oxygen vacancy with incorporated sulfur near the interface of amorphous SiO₂ on amorphous InGaZnO₄, model 2, 0.4 Å into the amorphous SiO2 from interface 1 by r²SCAN (remark: one site in one model; shallow levels aren't counted; includes a wider rearrangement of the stack) → stable defect charge at E_F − E_V = 0, with E_V that of a-InGaZnO₄ 2 e, stable charge state at the CBM of amorphous InGaZnO₄ 0.00 e
V_O with added H near the a-Al₂O₃/a-InGaZnO₄ interface, 1.4 Å into the amorphous Al2O3 from interface 2 by HISS (remark: one site in one model; shallow levels aren't counted; the passivant doesn't stay bonded at the defect; includes a wider rearrangement of the stack; its depth differs with its charge) → stable defect charge at E_F − E_V = 0, with E_V that of a-InGaZnO₄ 3 e, stable charge state at the CBM of amorphous InGaZnO₄ 1 e
missing O atom near the interface of amorphous HfO₂ with amorphous InGaZnO₄, 6.5 Å into the amorphous InGaZnO4 from interface 2, at a site bonded to 1 Ga + 1 In + 1 Zn by TASK (remark: one site in one model; shallow levels aren't counted; a nearby site is lower; a lower state of another sort isn't counted; a lower structure may be missing) → stable defect charge at E_F − E_V = 0, with E_V that of a-InGaZnO₄ 2 e, stable charge state at the CBM of amorphous InGaZnO₄ 0.00 e